First-principles data

CuNi7 (P4/mmm, #123) by r²SCAN => volume 11 Å³/atom
C6N2S2Cl8 (P-1, #2) by PBE+D3 => D_calc 1.91 g/cm^3
FeO(OH)·2H2O (P2_1, #4) by r2SCAN+rVV10 => D_calc 2.50 g/cm^3, atomisation energy per atom 3.98 eV per atom
CeNa6O5 (I4mm, #107) by HSE06 => computed minimum direct energy gap 4.14 eV
Pt2Co2V (R-3m, #166) by r²SCAN (remark: the magnetic order is undecided) => largest atomic magnetic moment 2.06 μB, magnetization 0.64 T, unsigned degree of spin polarisation at EF 15 %
VKO3 (R-3, #148) by r²SCAN => heat of formation -2.5 eV per atom; vs experimental value: VKO3 (orthorhombic, Pbcm): formation enthalpy -1170 kJ/mol
GaMnCu2 (Fm-3m, #225) by r²SCAN => shear modulus of elasticity 38 GPa, Young's modulus 105 GPa
FeMgAs (P-62m, #189) by r²SCAN => volume 16 Å³/atom